Simulation summary

In2Al2N3As (Cmm2) by MACE-MPA-0 (machine-learned potential) -> formation energy -0.38 eV per atom
In5P4Sb (Imm2, no. 44) by LDA -> formation energy -0.18 eV per atom
Cs2PbZn2S4 (C2/m, no. 12) by BLYP (remark: doubtful: it includes the strain energy of another functional's geometry) -> formation energy -0.87 eV per atom
Rh10NiPt (I4/mmm) by HSE06 (remark: doubtful) -> formation energy -0.04 eV per atom
PtNi7 (Fm-3m, no. 225) by HSE06 (remark: doubtful) -> formation energy -0.23 eV per atom
SrCrF6 (R-3m) by WC -> formation energy -3.30 eV per atom
CuZr2Sb3 (P-4m2, no. 115) by r2SCAN -> formation energy -0.53 eV per atom
TaW3Mo2 (Cmm2) by SOGGA -> formation energy -0.05 eV per atom
CsTlZrF6 (P312, no. 149) by PET-MAD-S 1.6 (machine-learned potential) -> formation energy -3.41 eV per atom
Sr2V2O7 (C2/m, no. 12) by BLYP (remark: doubtful: it includes the strain energy of another functional's geometry) -> formation energy -2.98 eV per atom
In5AlSb3As3 (P3m1, no. 156) by PET-OMat-S (machine-learned potential) -> formation energy -0.16 eV per atom
Nb3AsN (Pm-3m, no. 221) by HSE06 (remark: doubtful: it includes the strain energy of another functional's geometry) -> formation energy -0.59 eV per atom
In2Ga2P3Bi (Cmm2, no. 35) by LDA -> formation energy -0.13 eV per atom
VTi2Se6 (R-3, no. 148) by rVV10 -> formation energy -0.92 eV per atom
Hf2Pd3Ag (P4mm) by PBEsol -> formation energy -0.67 eV per atom
chalcopyrite ZnGeSb2 (I-42d) by MS-PBEl -> formation energy 0.01 eV per atom